Computed values

GeTe, sheet, +1% biaxial strain in its plane by PBEsol => E(ε) − E(0) 1.517 meV/atom, mean in-plane stress (σxx + σyy)/2 (negative in compression) 0.638 N/m
Cu2TlInSe4 [I-4], -1.2% uniaxial strain along [001] by PET-OMAD-S (machine-learned potential) => E(ε) − E(0) 0.338 meV/atom, uniaxial normal stress (compression negative) -0.349 GPa
Ge₂MgSb₄Sn [Cm, monoclinic], +1.5% uniaxial strain along [010] by PBE (remark: doubtful) => E(ε) − E(0) 1.765 meV/atom
SnSi3 [R3m], +0.5% uniaxial strain along [11-20] by AM05 => E(ε) − E(0) 0.227 meV/atom, uniaxial normal stress (compression negative) 0.600 GPa
Mo₂S₃Se [P2₁/m, monoclinic], +2.4% biaxial strain in the (001) plane by r2SCAN+D3(BJ) => E(ε) − E(0) 16.77 meV/atom, mean in-plane stress (negative in compression) 6.002 GPa
erbium niobate [I4̄m2, tetragonal], -1% biaxial strain in the (001) plane by SevenNet-l3i5 (machine-learned potential) => E(ε) − E(0) 2.267 meV/atom, mean in-plane stress (negative in compression) -2.421 GPa
GeO₈Si₃ [C2, monoclinic], +4.5% biaxial strain in the (001) plane, other dimensions held by rigid-ion Morse (force field) => E(ε) − E(0) 7.639 meV/atom, mean in-plane stress (negative in compression) 1.710 GPa
Nb₅S₈, 2D form, +1.6% biaxial strain in its plane by PET-OMAD-S (machine-learned potential) => E(ε) − E(0) 5.808 meV/atom, mean in-plane stress (σxx + σyy)/2 (negative in compression) 3.934 N/m
GeMg₂O₆Ti [R3, rhombohedral], +0.5% biaxial strain in the (0001) plane by MACE-MPA-0 (machine-learned potential) => E(ε) − E(0) 0.630 meV/atom, mean in-plane stress (negative in compression) 1.947 GPa
CdZn3S2Se2 [P3m1], -1.2% uniaxial strain along [1-100] by PBE => E(ε) − E(0) 0.779 meV/atom, uniaxial normal stress (compression negative) -0.816 GPa
In₂N₅Sc₂Y [R3̄m, rhombohedral], +1% biaxial strain in the (11-20) plane by MACE-MPA-0 (machine-learned potential) => E(ε) − E(0) 2.446 meV/atom, mean in-plane stress (negative in compression) 3.030 GPa
zinc-blende cadmium telluride, -4.5% uniaxial strain along [111], other dimensions held by Stillinger-Weber (force field) => E(ε) − E(0) 11.63 meV/atom, uniaxial normal stress (compression negative) -2.443 GPa
Se [P3121], -2.4% biaxial strain in the (0001) plane by PBE+D3(BJ) => E(ε) − E(0) 4.105 meV/atom, mean in-plane stress (negative in compression) -0.903 GPa
3R-MoS2 [R3m], +1.5% biaxial strain in the (0001) plane by GFN1-xTB (tight binding) (remark: doubtful: it relaxed to a cell whose proportions differ from the given one's by over 8%) => E(ε) − E(0) 4.668 meV/atom, mean in-plane stress (negative in compression) 2.730 GPa
KLaO₆Ti₂ [P4/mmm, tetragonal], +1% biaxial strain in the (001) plane by LDA => E(ε) − E(0) 2.638 meV/atom, mean in-plane stress (negative in compression) 3.933 GPa
L12 Au₃Pt, -0.5% uniaxial strain along [111] by MACE-MPA-0 (machine-learned potential) => E(ε) − E(0) 0.166 meV/atom, uniaxial normal stress (compression negative) -0.598 GPa
3R-tungsten disulfide, -1.5% biaxial strain in the (0001) plane by LDA => E(ε) − E(0) 7.685 meV/atom, mean in-plane stress (negative in compression) -4.977 GPa
C₂Co₃Fe₃Mg₂ [P4mm, tetragonal], +1% uniaxial strain along [110] by SevenNet-0 (machine-learned potential) => E(ε) − E(0) 0.488 meV/atom, uniaxial normal stress (compression negative) 1.417 GPa
LuO₃Y [P3m1, trigonal], -2% biaxial strain in the (11-20) plane by PBE => E(ε) − E(0) 6.909 meV/atom, mean in-plane stress (negative in compression) -4.071 GPa
beta′-AgZn [Pm3̄m, cubic], -2.25% biaxial strain in the (001) plane by PET-OMat-S (machine-learned potential) => E(ε) − E(0) 0.336 meV/atom, mean in-plane stress (negative in compression) -0.041 GPa
GeNi₆Pd₂Si₇ [Pm, monoclinic], -2.25% uniaxial strain along [010], other dimensions held by PBEsol (remark: doubtful) => E(ε) − E(0) 5.060 meV/atom
Bi₂SbScTe₆ [R3m, rhombohedral], -1.2% biaxial strain in the (0001) plane by PET-MAD-S 1.6+D3(BJ) (machine-learned potential) => E(ε) − E(0) 2.075 meV/atom, mean in-plane stress (negative in compression) -0.849 GPa
CIn₂S [P3m1, trigonal], +1% biaxial strain in the (0001) plane by PBEsol => E(ε) − E(0) 2.125 meV/atom, mean in-plane stress (negative in compression) 1.727 GPa
GeSi₃ [P4̄m2, tetragonal], -4.5% biaxial strain in the (001) plane by PBEsol => E(ε) − E(0) 45.33 meV/atom, mean in-plane stress (negative in compression) -7.975 GPa
magnesium tin nitride [P3m1, trigonal], -1.6% biaxial strain in the (11-20) plane by MACE-MPA-0 (machine-learned potential) => E(ε) − E(0) 4.334 meV/atom, mean in-plane stress (negative in compression) -2.964 GPa
CoGaNa₂O₄ [C2/m, monoclinic], +1.6% uniaxial strain along [010] by PBEsol => E(ε) − E(0) 2.156 meV/atom, uniaxial normal stress (compression negative) 4.388 GPa
α-SnCN₂H₅I₃ [Amm2, orthorhombic], -1.5% uniaxial strain along [010] by SevenNet-l3i5 (machine-learned potential) => E(ε) − E(0) 0.093 meV/atom, uniaxial normal stress (compression negative) -0.101 GPa
As₂GaIn₂P [Cm, monoclinic], +1% uniaxial strain along [001], other dimensions held by MACE-MPA-0 (machine-learned potential) => E(ε) − E(0) 0.852 meV/atom, uniaxial normal stress (compression negative) 1.017 GPa
Fe3Co2Ni [P4/mmm], +1% biaxial strain in the (100) plane by EAM (force field) => E(ε) − E(0) 0.716 meV/atom, mean in-plane stress (negative in compression) 1.025 GPa
Co3NiSi4 [R3], -2% biaxial strain in the (0001) plane by PBEsol (remark: doubtful) => E(ε) − E(0) 12.20 meV/atom
LaBiAl2O6 [P42/mcm], +1% uniaxial strain along [100] by PET-OMat-S+D3(BJ) (machine-learned potential) => E(ε) − E(0) 0.989 meV/atom, uniaxial normal stress (compression negative) 2.888 GPa
Ge₂Sc₂Te₅ [P3̄m1, trigonal], +1.5% biaxial strain in the (0001) plane by rev-vdW-DF2 => E(ε) − E(0) 3.160 meV/atom, mean in-plane stress (negative in compression) 1.175 GPa